Calculated properties

Crystal; Space group; Case; Method; Remark; Isotropic ¹²¹Sb hyperfine coupling constant [MHz]; Anisotropic ¹²¹Sb hyperfine constant b (A∥ = a + 2b) [MHz]
diamond cubic silicon; -; defect pair of a Sb substitutional and a Se substitutional (Sb_Si–Se_Si), charge 0, spin 1/2, about C3v symmetry, nucleus: Sb with 3 Si at 2.54 to 2.55 Å, part of the defect, 3.94 Å from the atom with the most spin; r2SCAN on HSE06 geometries; "probably depends on the cell's size; rough, as it's sensitive to the k-mesh; the isotropic part lacks core polarization; in a test radical the isotropic part was over 25% off the all-electron value"; 182; 1.84
rutile tin dioxide; P4_2/mnm; defect pair of an Al substitutional on Sn and a Sb substitutional on Sn (Al_Sn–Sb_Sn), charge +1, spin 1/2, about C1 symmetry, nucleus: Sb with 6 O at 1.99 to 2.02 Å, part of the defect, 4.14 Å from the atom with the most spin; HSE06; the isotropic part lacks core polarization; -4.96; 0.25